DFT results

With GAM, we obtain for a (100)-oriented MgSr8Ba2 surface [C2/m] (8.3 Å slab) a work function Φ of 2.44 eV.

With DFT-LDA, we obtain for a (11-20)-oriented HfTeH2 surface [R3m] (7.1 Å slab) an E_vac − E_VBM of 5.12 eV.

With r2SCAN+rVV10, we obtain for Mg replacing Mn in Cu4PdMn [F-43m] (1 of 4 replaced) an average DOS within approximately ±0.4 eV of the Fermi level of 0.377 states/eV per atom, a near-E_F spin polarization of -9.39 %, a net spin magnetization integrated over the cell of 13.73 Bohr magnetons and a largest single-site spin moment (m_max) of 4.322 Bohr magnetons.

With r2SCAN+D3(BJ), we obtain for Nb replacing vanadium in a sheet of VSe5 (1 of 6 replaced) (remark: doubtful) a work function Φ of 4.62 eV.